Calculated properties

1. GeBi2Sb2Te7 (P3m1), neutral Sb vacancy (site 2 of 2), relative to the pure elements, supercell of 36 atoms: PET-OMAD-S (machine-learned potential) (remark: doubtful: it includes the strain energy of another functional's geometry) defect formation energy 1.54 eV
2. wurtzite indium(III) phosphide, neutral P antisite on the In site, 36-atom supercell, P-rich conditions: PBEsol defect formation energy 1.73 eV
3. hafnium titanate (HfTiO4) (Pmma), (100) slab, t_film = 7.8 Å: PBE (remark: doubtful: it includes the strain energy of another functional's geometry) surface energy 0.76 J/m2
4. W2S3Se (P3m1), Ta substitutional on W (next to 3 S and 3 Se), 1 out of 8: HSE06 (remark: doubtful) total spin moment per cell 0.500 μB, largest local spin magnetic moment μ_spin 0.087 μB
5. α-cesium perrhenate: PBEsol calculated direct band gap 4.337 eV
6. GeSi9C4 (Cm), Ga substitutional on Si (site 4 of 9), 1 out of 18: r2SCAN substitutional energy 0.19 eV
7. NaLiO4 (P2/m), (110) surface, 10.2 Å film: PBEsol surface energy 0.22 J/m2
8. AuGa2 (Fm-3m), (111) surface, 10.5 Å film: PBEsol surface energy 0.80 J/m2
9. InGa2Al2Sb2As3 (Cm): LDA volume per atom 25.5 Å^3/atom
10. WMoTe4 (Cm), nanosheet, 1-layer: PBE0@PBE calculated direct band gap 2.285 eV
11. CoNiAl2(110) (P4/mmm), t_film = 4.0 Å: PBEsol average nearest-neighbor distance 2.455 Å, distance between the top and bottom atomic planes of the slab 2.173 Å, shortest interatomic distance 2.452 Å
12. rutile germania(100), t_film = 6.7 Å: PBE average nearest-neighbor distance 1.872 Å, distance between the top and bottom atomic planes of the slab 6.448 Å, shortest interatomic distance 1.845 Å